Simulation summary

| Compound | Case | Functional | Remark | ETS − E(separated reactants) [eV] | Surface reaction barrier starting from the adsorbed state [eV] | ΔETS, inhibited minus uninhibited surface, each at its best site [eV] | Energy of the separated products relative to the separated reactants [eV] |
|---|---|---|---|---|---|---|---|
| a-SiO2 with an OH site density of 4.1 sites/nm² | reaction O-H* + Hf(MeCp)2Me(OMe) → O-Hf(MeCp)2Me* + MeOH (Hf(MeCp)2Me(OMe) = methoxo(methyl)bis(methylcyclopentadienyl)hafnium) at a full inhibitor layer of trimethoxy(propyl)silane (bound by Si(nPr)(OMe)3 + H* → SiC5H13O2* + CH4O; 2.8 per nm²), less one molecule per cell,, surface cell area 1.45 nm² | r2SCAN+rVV10 | not checked against measurements; one patch of a glass that a learned potential made; the slab has a lower form | -0.04 | 0.84 | 0.77 | -0.03 |